[rSCAN] Al10Co2Cu2Ir (P4mm): electronic DOS in a window of about ±0.4 eV centered on the Fermi energy = 0.411 states/eV per atom
[r2SCAN meta-GGA] AlFe2Mo (I4/mmm), under biaxial strain of +2.25% in the (001) plane: electronic DOS in a window of about ±0.4 eV centered on the Fermi energy = 0.546 states/eV per atom, maximum site-projected spin moment = 2.020 Bohr magnetons
[DFT-LDA] Cr2CN (R-3m), no spin: electronic DOS in a window of about ±0.4 eV centered on the Fermi energy = 1.182 states/eV per atom, energy relative to the FM-initialized state = 82.46 meV per Cr atom
[SCAN] TaAsO (P21/c): electronic DOS in a window of about ±0.4 eV centered on the Fermi energy = 0.337 states/eV per atom
[DFT (PBE)] Al8Cu6IrRu (Cmmm), +1% strain along the [100] axis, no transverse cell relaxation: electronic DOS in a window of about ±0.4 eV centered on the Fermi energy = 0.305 states/eV per atom, energy difference ΔE with respect to the unstrained lattice = 0.760 meV/atom, uniaxial tensile stress (negative in compression) = 1.805 GPa
[DFT (PBEsol)] WB4 (Immm): electronic DOS in a window of about ±0.4 eV centered on the Fermi energy = 0.094 states/eV per atom
[DFT-LDA] GeSi3W2 (Cmmm): electronic DOS in a window of about ±0.4 eV centered on the Fermi energy = 0.164 states/eV per atom
[DFT (PBEsol)] Ta3SnSe6 (P63/mcm): electronic DOS in a window of about ±0.4 eV centered on the Fermi energy = 0.307 states/eV per atom
[optB86b-vdW] CHf2N (Pmmm): electronic DOS in a window of about ±0.4 eV centered on the Fermi energy = 0.223 states/eV per atom
[DFT (PBE)] NiPd (P4mm): electronic DOS in a window of about ±0.4 eV centered on the Fermi energy = 1.410 states/eV per atom, electron spin polarization in an energy window around E_F = -60.94 %, maximum site-projected spin moment = 0.827 Bohr magnetons
[rSCAN] Fe3LaSi2 (P6/mmm): electronic DOS in a window of about ±0.4 eV centered on the Fermi energy = 0.648 states/eV per atom, maximum site-projected spin moment = 2.343 Bohr magnetons
[r2SCAN meta-GGA] Bi4SSe (Pc): electronic DOS in a window of about ±0.4 eV centered on the Fermi energy = 0.449 states/eV per atom
[DFT-LDA] N6Nb4TaTi (P3m1): electronic DOS in a window of about ±0.4 eV centered on the Fermi energy = 0.291 states/eV per atom
[SCAN] NbW2MoSi8 (Cmmm) (remark: doubtful: the average over energy may be far from the value at the Fermi level itself, and can even change the other way): electronic DOS in a window of about ±0.4 eV centered on the Fermi energy = 0.224 states/eV per atom
[AM05] HfN6Ta3Ti2 (Pmm2), uniaxial [001] strain of -0.75%: electronic DOS in a window of about ±0.4 eV centered on the Fermi energy = 0.415 states/eV per atom
[DFT (PBE)] Au2CuIn3Sn6 (P-3m1), lattice parameters set to Pd3Au2CuSn6 values: electronic DOS in a window of about ±0.4 eV centered on the Fermi energy = 0.369 states/eV per atom